Calculated properties

CuAu-ordered Ga2PAs in P-4m2 | GW (G0W0@PBEsol) | theoretical smallest direct gap: 1.802 eV; vs lab value: GaP0.5As0.5 (alloy, F-43m): smallest direct gap 2.04 eV (polycrystal, 1e+17 carriers per cm³, 300 K, electroreflectance)
AlGa6N2As5 in Cm, #8 | DFT (PBEsol) (remark: doubtful: the gap is so narrow that the bands may be crossed or inverted) | theoretical smallest direct gap: 0.088 eV
Ga3In3PSb5 in Pm, #6 | PBEsol0 | theoretical smallest direct gap: 1.068 eV
Ga7P5Sb2 in R3m | hybrid DFT (HSE06) | theoretical smallest direct gap: 0.459 eV
Sn2GaAlBa2H2 in P3m1, #156, +2.25% strain along the [0001] axis, no transverse cell relaxation | DFT (r2SCAN) | theoretical smallest direct gap: 0.667 eV
Ge3Si3N8 in P-6 | r²SCAN0 | theoretical smallest direct gap: 5.887 eV
Zn2MgSe2Te in P3m1, #156 | r²SCAN0 | theoretical smallest direct gap: 2.326 eV
C14H12Cl6Si2 in P-1, at 0.5 GPa | DD-PBE0 | theoretical smallest direct gap: 6.682 eV
YbLiSe2 in R-3m, #166 | DFT (r2SCAN) (remark: 4f levels left out) | theoretical smallest direct gap: 3.358 eV
BiSb3SeTe5, atomically thin sheet | HSE06@PBE | theoretical smallest direct gap: 1.420 eV
ordered Cs2.5K0.5Sb in P-6m2, #187, with the lattice vectors of Cs5KBi2 | LAK | theoretical smallest direct gap: 0.527 eV
Mg3STe2 in P3m1 | M06-SX | theoretical smallest direct gap: 2.602 eV
Pb3STeSe in C2/m, #12 | DFT (LDA) | theoretical smallest direct gap: 0.450 eV
CSi5 in R32, #155, under biaxial strain of -0.5% in the (0001) plane | vdW-DF-cx | theoretical smallest direct gap: 0.867 eV
Mg2BaO3 in Immm, #71 | AM05 | theoretical smallest direct gap: 3.387 eV
monoclinic benzene (C6H6) | DFT (LDA) | theoretical smallest direct gap: 4.120 eV